Calculated properties

ordered Hf0.4Zr0.2Ti0.4N [Imm2] by vdW-DF-C09 -> density of states within about 0.4 eV of the Fermi level 0.390 states/eV per atom
RuCoNiAl3 intermetallic [P3m1] by DFT-LDA -> density of states within about 0.4 eV of the Fermi level 0.420 states/eV per atom
HfTiCN(110) surface [P4/mmm], 4.4 Å thick by WC -> density of states within about 0.2 eV of the Fermi level 0.333 states/eV per atom
ordered SnS1.75Se0.25 [Pm] by r²SCAN+D3(BJ) -> lattice constant a 6.374 Å, lattice constant b 3.682 Å, lattice constant c 11.97 Å